DFT results

crystal	system	theory	mean Z* of Gd [e]	mean Z* of Zr [e]	mean Z* of Hf [e]	mean Z* of O [e]
Gd-doped polar orthorhombic Hf0.25Zr0.75O2 (Pca2₁) with Gd on 6.25% of cation sites and charge-compensating vacancies on 1.56% of O sites	fully relaxed Zr23Hf7Gd2O63 supercell, one special quasi-random structure	r²SCAN+rVV10	4.04	5.33	5.22	-2.65